Computed values

Q: What does B1WC give for FeRuZrSi [No. 216]?
A: The volume is 13.6 A^3/atom.

Task: estimate the DFT-HSE06 result for Ba2LaCoO6 [Fm-3m] (+2% biaxial strain in the (001) plane) (remark: doubtful).
Answer: computed band gap 1.33 eV